Computed values

rubidium palladium selenide Rb2PdSe2 [Immm, #71], fixed Cs2PdSe2 cell by GW (G0W0 from r2SCAN) -> calculated minimum vertical band gap 2.591 eV
KBaBO3 [C2/m] by DD-r2SCANH+SOC -> calculated minimum vertical band gap 7.018 eV
potassium sodium lanthanum iodide KNa2LaI6 [R3, #146], (0001) in-plane biaxial strain of +0.5% by PBE0 -> calculated minimum vertical band gap 5.346 eV
scandium indium gallium nitride Sc2InGaN4 [C2/m, #12] by DFT-HSE06 -> calculated minimum vertical band gap 3.025 eV
potassium thallium lead chloride KTlPb2Cl6 [R3, #146] by DFT-r2SCAN -> calculated minimum vertical band gap 3.548 eV
cadmium mercury zinc telluride Cd3HgZn2Te6 [Cm, #8], (100) in-plane biaxial strain of +2% by HISS -> calculated minimum vertical band gap 1.590 eV, energy relative to the unstrained structure 4.154 meV per atom, direction-averaged in-plane stress σ_ip (positive for tension) 1.007 GPa
TlTeH [P-1], +1.6% biaxial strain in the (100) plane by B3LYP (remark: doubtful: the step to a band edge, which was taken from another method's bands, may not hold here) -> calculated minimum vertical band gap 1.054 eV
barium strontium zinc arsenide BaSrZnAs2 [Cmc2_1, #36] by DFT-HSE06 -> calculated minimum vertical band gap 1.117 eV, directionally averaged hole effective mass (harmonic mean) 0.290 m_0
silver arsenide Ag3As11 [Cm, #8], (001) in-plane biaxial strain of +1% by EV93 -> calculated minimum vertical band gap 0.975 eV
indium gallium arsenide In3Ga2As5 [Imm2, #44], fixed In3Ga2P5 cell by DFT-HSE06 -> calculated minimum vertical band gap 1.317 eV
antiperovskite Rb3AuO [Pm-3m, #221] by DFT-r2SCAN -> calculated minimum vertical band gap 0.371 eV
Cu3TaS3Te [R3m, #160], under +1.12% shear between [0001] and [1-100] by evGW0@PBEsol (remark: doubtful: the step to a band edge, which was taken from another method's bands, may not hold here) -> calculated minimum vertical band gap 3.132 eV
MgHgZn2O4 [P3m1] by DFT-r2SCAN (remark: doubtful: the gap is so narrow that the bands may be crossed or inverted) -> calculated minimum vertical band gap 0.092 eV
GaAl5P3As3 [Pmm2] by DFT-HSE06 -> calculated minimum vertical band gap 1.909 eV
In2Al4P3As3 [P3m1, #156] by HSEsol -> calculated minimum vertical band gap 2.273 eV
GeSi5 [I-4m2, #119], under uniaxial strain of -2% in the [110] direction by HSE12s -> calculated minimum vertical band gap 1.104 eV